Simulation summary

Q: What does r²SCAN give for Mg2SeTe (space group P3m1) (at 3 GPa)?
A: The calculated smallest direct gap is 2.557 eV.

Q: What does r²SCAN give for Cu2GeSTeSe (space group P21) (on the lattice of Cu2SnSTeSe)?
A: The ⟨d$_{NN}$⟩ is 2.395 Å and the mean distance d$_{avg}$ of the 4 nearest atoms from the Ge site is 2.482 Å.

Q: What does r²SCAN give for TaWNbRu (space group F-43m)?
A: The formation energy is -0.11 eV/atom.

Q: What does LDA give for cubic Hf$_3$In (space group Pm-3n)?
A: The formation energy is -0.18 eV/atom.